Relaxed structures from a DFT study of perovskite SrHfO3 with 1 Zn for Hf and 2 Ta for Hf in 8 formula units; lowest arrangement found, stress-free

They can include metastable forms, forms that only their symmetry keeps from distorting, and reference structures, such as a clean host or a free molecule. Many lattices were held, and may come from another functional. Learned potentials proposed many of the starting structures, and made any amorphous part.

A crystal, started in the perovskite structure (Hf5Sr8Ta2ZnO24), relaxed in PBEsol with the lattice free:
{"group": "P-1", "cell": {"a": 8.062, "b": 8.091, "c": 8.106, "alpha": 89.88, "beta": 89.69, "gamma": 89.9}, "sites": [["Hf", "1a", 0, 0, 0], ["Hf", "1b", 0, 0, 0.5], ["Hf", "1c", 0, 0.5, 0], ["Hf", "1f", 0.5, 0, 0.5], ["Hf", "1g", 0, 0.5, 0.5], ["O", "2i", 0.0282, 0.749, 0.4473], ["O", "2i", 0.0294, 0.5433, 0.7483], ["O", "2i", 0.0361, 0.9552, 0.7509], ["O", "2i", 0.0381, 0.2484, 0.9655], ["O", "2i", 0.25, 0.5307, 0.0288], ["O", "2i", 0.252, 0.043, 0.4657], ["O", "2i", 0.2557, 0.9682, 0.0343], ["O", "2i", 0.2558, 0.4625, 0.4706], ["O", "2i", 0.4576, 0.7451, 0.5198], ["O", "2i", 0.4663, 0.0271, 0.7547], ["O", "2i", 0.4714, 0.4734, 0.7373], ["O", "2i", 0.4743, 0.2375, 0.0289], ["Sr", "2i", 0.2397, 0.2574, 0.2307], ["Sr", "2i", 0.2451, 0.2555, 0.7406], ["Sr", "2i", 0.2687, 0.738, 0.7765], ["Sr", "2i", 0.2696, 0.7389, 0.2488], ["Ta", "1d", 0.5, 0, 0], ["Ta", "1h", 0.5, 0.5, 0.5], ["Zn", "1e", 0.5, 0.5, 0]]}

A crystal, started in the perovskite structure (Hf5Sr8Ta2ZnO24), relaxed in r2SCAN+rVV10 with the lattice free:
{"group": "P-1", "cell": {"a": 8.07, "b": 8.098, "c": 8.11, "alpha": 89.92, "beta": 89.87, "gamma": 89.92}, "sites": [["Hf", "1a", 0, 0, 0], ["Hf", "1b", 0, 0, 0.5], ["Hf", "1c", 0, 0.5, 0], ["Hf", "1f", 0.5, 0, 0.5], ["Hf", "1g", 0, 0.5, 0.5], ["O", "2i", 0.0259, 0.5425, 0.7483], ["O", "2i", 0.0284, 0.749, 0.4494], ["O", "2i", 0.0334, 0.2484, 0.9644], ["O", "2i", 0.0352, 0.9563, 0.751], ["O", "2i", 0.2501, 0.5273, 0.0254], ["O", "2i", 0.2521, 0.0415, 0.4665], ["O", "2i", 0.2558, 0.4634, 0.4744], ["O", "2i", 0.2559, 0.9715, 0.0337], ["O", "2i", 0.4595, 0.7451, 0.5176], ["O", "2i", 0.4668, 0.0234, 0.7547], ["O", "2i", 0.4753, 0.477, 0.7376], ["O", "2i", 0.4761, 0.2377, 0.0244], ["Sr", "2i", 0.2429, 0.258, 0.2317], ["Sr", "2i", 0.2472, 0.2564, 0.7438], ["Sr", "2i", 0.2669, 0.7383, 0.7737], ["Sr", "2i", 0.2671, 0.7389, 0.2468], ["Ta", "1d", 0.5, 0, 0], ["Ta", "1h", 0.5, 0.5, 0.5], ["Zn", "1e", 0.5, 0.5, 0]]}

A crystal, started in the perovskite structure (Hf5Sr8Ta2ZnO24), relaxed in LDA with the lattice free:
{"group": "P-1", "cell": {"a": 7.991, "b": 8.017, "c": 8.035, "alpha": 89.88, "beta": 89.67, "gamma": 89.89}, "sites": [["Hf", "1a", 0, 0, 0], ["Hf", "1b", 0, 0, 0.5], ["Hf", "1c", 0, 0.5, 0], ["Hf", "1f", 0.5, 0, 0.5], ["Hf", "1g", 0, 0.5, 0.5], ["O", "2i", 0.0294, 0.7491, 0.4447], ["O", "2i", 0.0303, 0.5453, 0.7483], ["O", "2i", 0.0382, 0.9533, 0.7508], ["O", "2i", 0.0389, 0.2485, 0.964], ["O", "2i", 0.2506, 0.5309, 0.0295], ["O", "2i", 0.252, 0.0456, 0.4641], ["O", "2i", 0.2556, 0.968, 0.0365], ["O", "2i", 0.2557, 0.4602, 0.47], ["O", "2i", 0.455, 0.7452, 0.5193], ["O", "2i", 0.4643, 0.027, 0.7546], ["O", "2i", 0.4707, 0.4734, 0.7384], ["O", "2i", 0.4742, 0.2387, 0.0286], ["Sr", "2i", 0.2388, 0.2576, 0.2294], ["Sr", "2i", 0.2447, 0.2555, 0.7393], ["Sr", "2i", 0.2698, 0.7378, 0.7775], ["Sr", "2i", 0.2709, 0.7388, 0.2488], ["Ta", "1d", 0.5, 0, 0], ["Ta", "1h", 0.5, 0.5, 0.5], ["Zn", "1e", 0.5, 0.5, 0]]}
